First-principles data

formula & system & theory & remark & result \\
\hline
bare Ru(10-10) & reaction HfCl4 → HfCl3* + Cl* at a full inhibitor layer of (dimethylamino)trimethylsilane (bound by SiMe3(NMe2) → SiC5H14N* + ½ H2; 2.2 per nm²), less one molecule per cell,, 0.92 nm² cell & r2SCAN+rVV10 & r2SCAN+rVV10's magnetism here may be an artefact & atoms-in-molecules (AIM) charge of the reacting Ru atom at the transition state -0.14 e; atoms-in-molecules (AIM) charge of the reacting Hf atom at the transition state 2.06 e; atoms-in-molecules (AIM) charge of the reacting Cl atom at the transition state -0.54 e \\
clean (0001) surface of cobalt & reaction Hf(NMe2)4 → C8H23HfN4* + H* (by C-H scission; Hf(NMe2)4 = tetrakis(dimethylamido)hafnium) at a full inhibitor layer of butylphosphonic acid (bound by BuPO3H2 → PC4H10O3* + ½ H2; 5.4 per nm²), less one molecule per cell,, 1.47 nm² cell, gas at 10 Pa & transition-state theory on rev-vdW-DF2//r2SCAN+rVV10 & not checked against measurements; from a constrained structure, not a true saddle; the final products' energy is unknown; with estimated vibrations & lg(r$_{net}$ / s⁻¹) per site, competing pathways excluded, T = 150 °C -52.1; lg(r$_{net}$ / s⁻¹) per site, competing pathways excluded, T = 250 °C -43.2; lg(r$_{net}$ / s⁻¹) per site, competing pathways excluded, T = 350 °C -37.1 \\
amino-functionalized HfO$_{2}$(001) (monoclinic phase, μ-NH$_{2}$ coverage 3.8/nm², μ-OH coverage 3.8/nm²) & tetrakis(dimethylamido)hafnium adsorbed, 1.06 nm² cell & transition-state theory on optB88-vdW//r2SCAN+rVV10 & not checked against measurements; crowded by its periodic images; the slab has a lower form & activation energy for molecular desorption from the Arrhenius equation at 250 °C 1.23 eV; log10 of the molecular desorption rate constant in s⁻¹ at 150 °C 9.2; log10 of the molecular desorption rate constant in s⁻¹ at 250 °C 12.1 \\
clean (111) surface of copper & reaction CoCp(CO)2 → Co(CO)2* + C5H5* (CoCp(CO)2 = dicarbonyl(cyclopentadienyl)cobalt) at a full inhibitor layer of aniline (bound by aniline → C6H6N* + ½ H2; 5.4 per nm²), 1.48 nm² cell, gas at 10 Pa & transition-state theory on rev-vdW-DF2//r2SCAN+rVV10 & not checked against measurements; a surface atom is drawn up, over an unknown barrier; from a constrained structure, not a true saddle; its electronic state is in doubt; the final products' energy is unknown; with estimated vibrations & lg(r$_{net}$ / s⁻¹) per site, competing pathways excluded, T = 150 °C -33.1; lg(r$_{net}$ / s⁻¹) per site, competing pathways excluded, T = 250 °C -26.9; lg(r$_{net}$ / s⁻¹) per site, competing pathways excluded, T = 350 °C -22.7 \\